At the r2SCAN and r2SCAN+rVV10 level, tetragonal Zn2SnSe4 (space group I-4) shows a total (electronic + ionic) dielectric constant of 10.4.
According to r2SCAN and r2SCAN+rVV10, orthorhombic BaAg2HfS4 (space group I222) has a total (electronic + ionic) dielectric constant of 12.1.
According to r²SCAN, monoclinic SbO(PO4) (space group C2/c) has a total (electronic + ionic) dielectric constant of 7.1.
At the r2SCAN and r2SCAN+rVV10 level, rhombohedral rhenium tribromide (space group R-3m) shows a total (electronic + ionic) dielectric constant of 5.6.
According to r2SCAN and PBEsol+U, cubic InMo4S8 (space group F-43m) has a total (electronic + ionic) dielectric constant of 11.6.
At the r²SCAN level, rhombohedral AgAsO3 (space group R-3) shows a total (electronic + ionic) dielectric constant of 11.8.
According to r2SCAN+U and PBEsol+U, quadruple perovskite YCu3Fe4O12 (space group Im-3) has a total (electronic + ionic) dielectric constant of 36.5.
According to r2SCAN+U and HSE06, monoclinic CuMnP2O7 (space group C2) has a total (electronic + ionic) dielectric constant of 20.5.